Compound	System	Functional	Remark	QCC C_Q for Zn-67 [MHz]
non-crystalline Ga-Zn oxide of metal composition Ga:Zn = 1:5	Zn atom (bonded to 4 O; 2.28 Å from the defect) at an O vacancy holding one H (charge +1; as H on metal; the missing O was bonded to 5 Zn; nearest metals Zn at 1.9 Å, Zn at 2.3 Å, Zn at 2.3 Å, Zn at 2.4 Å and Zn at 2.7 Å)	LAK on r2SCAN geometries	such values missed their lab check; a learned potential made the glass	14.7
amorphous 1:3:2 indium-gallium-zinc oxide	Zn atom (bonded to 5 O; 3.36 Å from the defect) at an O vacancy with one H 3.8 Å away (charge -1; as H on metal; the missing O was bonded to 3 Ga; the metals nearest to the vacant site are Ga at 1.4 Å, In at 2.1 Å, Zn at 2.4 Å, Ga at 3.3 Å and Ga at 3.4 Å)	HSE06 on r2SCAN geometries	such values missed their lab check; a learned potential made the glass; metals trap two of the electrons, and in HSE06 such forms are almost never as stable as charge +1	-11.0